Crystal & Symmetry & System & Theory & Remark & Result \\
\hline
Si-O bond breaking by H2O, with assistance from H$_2$SO$_4$, in the water-solvated Si(OSiH$_3$)$_2$(OH)-OSiH$_3$ cluster model of SiO$_2$ & - & 3 further explicit waters, etchant at 1 mol/L, its parts already together, associative path & r2SCAN-D4/SMD//B3LYP-D4 & this method missed its lab check; the change with temperature is unreliable & log10 of the Eyring rate constant per bond (s⁻¹) at 80 °C and 1 M preassociated etchant 0.3; log10 of the Eyring rate constant per bond (s⁻¹) at 160 °C and 1 M preassociated etchant 0.7 \\
Si dangling bond back-bonded to three C atoms near the interface of SiO$_2$ on the polar faces of 4H-SiC (model 2) & - & 0.8 Å into the 4H-SiC from interface 1, the Si face, (0001), of 4H-SiC against SiO2 & DFT-HSE06 & one site in one model & net spin moment, q = +1 0.00 Bohr magnetons; nearest-neighbour distance of the Si atom (Si–C), q = +1 1.809 angstrom; q$_{IAO}$(Si), charge state +1 1.21 e \\
oxygen vacancy near the a-ZrO$_2$/a-Al$_2$O$_3$ interface & - & 0.6 Å into the amorphous ZrO2 from interface 1, total charge +1, reaction: H in the O vacancy → the vacancy + H on a nearby anion & r2SCAN + harmonic transition-state theory & one path at one site in one model; only H's modes are counted, with one too many at the saddle; no tunnelling; not checked against measurements & forward H/D kinetic isotope effect at 125 °C 0.4; forward H/D kinetic isotope effect at 400 °C 0.6; k$_H$/k$_D$ for the reverse reaction at 125 °C 1.1; k$_H$/k$_D$ for the reverse reaction at 400 °C 1.0 \\
surface-hydroxylated α-Al$_2$O$_3$(0001) with bridge-bonded OH at an areal density of 15.3 nm⁻² & - & band of the bend of OH bonded to two Al (mixed with the bend of OH bonded to two Al and Mo; the 2nd highest in wavenumber of 4 such; 2 modes per cell) at the reacting site after the step O-H* + MoOCl4 → O-MoOCl3* + HCl, 1.4 nm² cell & DFT-PBEsol & such values missed their lab check in r2SCAN+rVV10; the product may have lower forms & harmonic band position averaged over modes with intensities as weights 911 cm^-1 \\
gas-phase reaction SnCl3I → SnCl2I + Cl & - & - & a collision-limit estimate on PBE0-D3(BJ) & not checked against measurements & maximum possible log10 k∞ at 200 °C, k∞ in s⁻¹ -19.3; maximum possible log10 k∞ at 300 °C, k∞ in s⁻¹ -12.9; maximum possible log10 k∞ at 400 °C, k∞ in s⁻¹ -8.3 \\
interstitial H in amorphous In-Ga-Zn oxide (In:Ga:Zn = 4:2:3) & - & - & HISS & a learned potential made the glass; not checked against measurements; only 10 of 24 sites gave a value; a larger cell would probably lower r2SCAN's barrier at most sites & standard deviation over sites of the lowest single-hop barrier, charge -1, from H on metal to a hydroxyl 0.53 eV \\
Al-to-Rh ligand transfer on Al/Rh-terminated RhAl(110) (Al(CH3CH(CH2)CH3)3Cl* + RhCl2* → Al(CH3CH(CH2)CH3)2Cl* + Rh(CH3CH(CH2)CH3)Cl2*) & - & - & rev-vdW-DF2 & this method puts whole depositions too far uphill; an adsorbate has partly split & energy of reaction with all species adsorbed separately -0.84 eV \\
aqueous hydrolysis of the Si-N bond of Si(OH)$_3$-NH$_2$ (Si3N4 cluster model) assisted by F⁻ & - & 3 further explicit waters, etchant at 1 mol/L, associative path & PBE0-D3(BJ)/SMD//B3LYP-D4 & this method missed its lab check & free energy of the pre-reaction complex with respect to the isolated reactants at 25 °C 3.2 kJ/mol; G$_{rel}$ of the 1st TS (forming Si–O bond, 25 °C, zero at separated reactants) 51.1 kJ/mol; ΔG$_{IM}$ relative to the sum of the isolated reactants (adduct intermediate, T = 25 °C) 46.1 kJ/mol; Gibbs energy of the Si–N cleavage/H-transfer transition state TS2 at 25 °C relative to the reactants at infinite separation 57.2 kJ/mol; Gibbs free energy of the product complex relative to the separated reactants at 25 °C -41.1 kJ/mol \\
F⁻ attack on a Sc(OH)F(H$_2$O)-OSc(OH)$_2$(H$_2$O) cluster representing Sc$_2$O$_3$ with Sc–O bond rupture in aqueous medium & - & 3 further explicit waters, etchant at 1 mol/L, a path on which the metal first binds the new group & ωB97M-V/C-PCM//B3LYP-D4 & this method missed its lab check; includes the metal's uptake of water; the metal may hold too few waters; forms with a further bridge, which can be much lower, were left out & free energy of the pre-reaction complex with respect to the isolated reactants at 25 °C -95.2 kJ/mol; G$_{rel}$ of the 1st TS (forming Sc–F bond, 25 °C, zero at separated reactants) -59.4 kJ/mol; Gibbs free energy change from the separated reactants to the bond-intact intermediate bearing a new non-water ligand on the metal center at 25 °C -131.1 kJ/mol; Gibbs energy of the Sc–O cleavage transition state (TS2) at 25 °C measured from the reactants at infinite separation -67.0 kJ/mol; Gibbs free energy of the product complex relative to the separated reactants at 25 °C -101.7 kJ/mol \\
bare (111) face of copper & - & reaction Hf(NEtMe)4 → Hf(NEtMe)3* + NEtMe* (Hf(NEtMe)4 = tetrakis(ethylmethylamido)hafnium) at a full inhibitor layer of acetylacetone (enol) (bound by Hacac → C5H7O2* + ½ H2; 2.7 per nm²), less one molecule per cell,, 1.48 nm² cell & r2SCAN+rVV10 & an unconfirmed saddle; the inhibitors move aside, over an unknown barrier & r‡(Hf–N) for the reacting atoms 3.14 angstrom; r‡(N–Cu) for the reacting atoms 1.96 angstrom \\
(11$\bar{2}$0) slab in vacuum with 10 cation layers cleaved from bulk wurtzite GaN (space group P6_3mc) & - & with 3 HF taken up on each face per 29 Å² cell & r2SCAN+rVV10 & the same calculation in HSE06 missed its lab check; some molecules are loosely bound and turn easily; sensitive to the arrangement of H; the k-mesh can miss a band edge & ionisation potential from the bulk valence band maximum at the higher-vacuum-level face 7.76 eV; IE from the bulk valence band edge (lower-E$_{vac}$ face) 6.50 eV \\
amorphous TiO2 with 4.1 OH per nm² & - & reaction O-H* + butanal → O-(butanal·H)*, 1.46 nm² cell & r2SCAN+rVV10 & one patch of a glass that a learned potential made & Bader charge of the reacting H atom at the transition state 0.63 e; Bader charge of the reacting C atom at the transition state 0.99 e \\
Ti2CN & I41/amd & Ag migration by the interstitial mechanism, an ordered alloy & HSE06 on r2SCAN geometries & not checked against measurements; a hybrid on so coarse a k-mesh is unreliable in a metal & migration barrier E$_m$ (∥ [100]) 1.39 eV \\
conversion of adsorbed Mo(NH$_2$)Br to adsorbed Mo(HBr)(NH) on Mo/N-terminated β-Mo$_2$N(001) & - & - & harmonic transition-state theory on RPBE//rev-vdW-DF2 & only an estimate, as no saddle converged & log10 of the reverse rate constant in s⁻¹ at 300 °C 13.1 \\
H-transfer step from adsorbed CH$_2$C(O)O to the Ru(10$\bar{1}$1) surface, CH$_2$C(O)O* → CHC(O)O* + H* & - & - & rev-vdW-DF2 & this method missed its lab check & forward activation barrier from the adsorbed reactant 0.72 eV \\
hydroxylated monoclinic HfO2(-111), with 2.3 terminal OH and 2.3 bridging OH per nm² & - & C atom (in C9H21HfO3; bonded to 3 H and C; one of 6 alike) of the adsorbed product of the step O-H* + Hf(OiPr)4 → O-Hf(OiPr)3* + iPrOH, coverage 0.76 per nm² & r2SCAN ΔSCF on r2SCAN+rVV10 geometries & its lab check passed, but had no case like this; the product may have lower forms & C 1s binding energy (referenced to the vacuum level of the adsorbate-free surface, calibrated to one measured line) 289.92 eV \\
W & Im$\bar{3}$m & suspended 0.94 nm diameter [111]-oriented nanowire, 12 atoms per repeat & DFT-r2SCAN & this method missed its lab check on elements' work functions & work function 4.46 eV \\
amorphous SiO2 with 4.1 OH per nm² & - & band of the bend of OH bonded to Si (mixed with the Si-O stretch of OH bonded to Si; the lower in wavenumber of 2 such; 2 modes per cell) at the reacting site before the step O-H* + O-HfCl3* → (O)2HfCl2* + HCl (earlier: HfCl4 binds at O-H and loses Cl as HCl), 1.5 nm² cell & r2SCAN+rVV10 & not checked against measurements; one small patch, and a learned potential made the glass & IR band intensity per simulation cell (electric field along the surface normal) 16 km/mol \\
SiO2 on Si3N4 & - & N atom (bonded to 3 Si at 1.72 to 1.91 Å; 1.9 Å from the defect's centre; 5.0 Å into the amorphous Si3N4 from the interface) at a Si dangling bond (backed by three N) (charge -1; 6.9 Å into the amorphous Si3N4 from the interface) in a stack & HSE06 ΔSCF & atoms' shifts narrowly missed their lab check; one small model of the interface & N 1s core-electron binding energy shift (ΔCEBE), zeroed at the interior average of the amorphous Si$_3$N$_4$ film without the defect -1.21 eV \\
aqueous cleavage of the Ge-Ge bond of GeH2(GeH3)-GeH3 (a cluster model of germanium) by HF with H3O⁺ & - & 3 further explicit waters, etchant at 1 mol/L, its parts already together, direct path with no adduct & ωB97M-V/C-PCM//B3LYP-D4 & this method missed its lab check & free energy of the pre-reaction complex with respect to the isolated reactants at 25 °C 62.2 kJ/mol; Gibbs free energy of the transition state (Ge–F formation, Ge–Ge cleavage and 3 H transfers) relative to the separated reactants at 25 °C 205.2 kJ/mol; Gibbs free energy of the product complex relative to the separated reactants at 25 °C 39.3 kJ/mol \\
gaseous (cyclopentadienyl)trimethoxotitanium (TiCp(OMe)3) & - & C atom (bonded to H, 2 C and Ti; one of 5 alike), isolated molecule & r2SCAN+rVV10 & - & carbon–hydrogen bond length 1.08 angstrom; shortest C–C bond length 1.41 angstrom; largest bond length d(C–C) 1.42 angstrom; carbon–titanium bond length 2.41 angstrom \\
wurtzite AlN co-doped with Mg (25% of cation sites) and Ta (12.5% of cation sites) & - & (0001) film at +2% biaxial strain, one quasi-random Al30Mg12Ta6N48 cell, single domain & DFT-r2SCAN & the same calculation in r2SCAN+rVV10 missed its lab check & substrate-clamped piezoelectric constant d$_{33}$,f in the out-of-plane direction 15.22 pm/V \\
gas-phase dissociative electron attachment e⁻ + WF6(SMe2) → WF6⁻ + Me2S & - & - & B2GP-PLYP-D3(BJ)//ωB97X-D3(BJ) & not checked against measurements & thermodynamic threshold energy at 0 K -2.83 eV \\
TiO$_2$ (rutile) & - & (111) film strained 25% of the way to the lattice of RhO2, space group C2/m, the ideal rutile cell's axes a ≤ b & r2SCAN+rVV10 & not checked against measurements; its symmetry isn't settled; from finite fields, so perhaps 2-3% low & ion-clamped dielectric constant in the a direction 6.36; ion-clamped dielectric constant along b 6.36; ε^∞_cc 7.61 \\